compound & symmetry & method & energy of formation [eV per atom] \\
\hline
KNaCdP$_{2}$O$_{7}$ & No. 14 & DFT-r2SCAN & -2.29 \\
MgAl$_{2}$Se$_{2}$S$_{2}$ & No. 166 & HSE06+D3 & -1.25 \\
CuCdGaS$_{3}$ & No. 122 & DFT-r2SCAN & -0.72 \\
Co10Ge3O16 & R-3m & DFT-HSE06 & -1.59 \\
ZrHg & No. 123 & DFT-r2SCAN & -0.25 \\
Ba6Zn2Ga & Fmmm & r²SCAN+rVV10 & -0.21 \\
TbY$_{2}$Ni & No. 62 & DFT-r2SCAN & -0.22 \\
Si2BP & I-42d & DFT-r2SCAN & -0.20 \\
Hg2CdZnS4 & I-42m & DFT-r2SCAN & -0.55 \\
Sr$_{16}$LaY$_{7}$Ta$_{8}$O$_{48}$ & No. 87 & DFT-r2SCAN & -3.44 \\
spinel AgIn$_{5}$S$_{8}$ & - & DFT-r2SCAN & -0.73 \\
InAlTe2 & I4/mcm & DFT-r2SCAN & -0.47 \\
La$_{3}$NbO$_{7}$ & No. 63 & DFT-r2SCAN & -3.58 \\
BiSc$_{6}$Te$_{3}$ & No. 11 & DFT-r2SCAN & -0.88 \\
Mg$_{3}$InV$_{16}$O$_{36}$ & No. 79 & r²SCAN+U & -2.46 \\
Ge$_{3}$Te$_{4}$ & No. 166 & rev-vdW-DF2 & -0.05 \\